rev-vdW-DF2 run on the reaction SiCl3* → SiCl2* + Cl* on Si-terminated C49-TiSi2(021) (axes a < c < b) finished: length of the breaking Cl-Si bond in the transition state = 2.39 Å, absolute value of the transition-state imaginary frequency, frozen slab = 22 cm⁻¹, net charge on the adsorbate at the saddle point (Bader partitioning) = -0.65 e, zero-point energy correction to the forward activation energy = -0.02 eV
rev-vdW-DF2 run on cyclo[CH(SiCl)CHCHCHCH](ads) → cyclo[CH(Si)CHCHCHCH](ads) + Cl(ads) over Si-terminated CoSi2 (111) finished: length of the breaking Cl-Si bond in the transition state = 2.89 Å, absolute value of the transition-state imaginary frequency, frozen slab = 83 cm⁻¹, net charge on the adsorbate at the saddle point (Bader partitioning) = -0.29 e, zero-point energy correction to the forward activation energy = -0.03 eV